r2SCAN predicts that intermetallic RuRh4Ga5 [C2/m] has an energy change ΔE on giving off solid Ga of 1.08 eV atom⁻¹.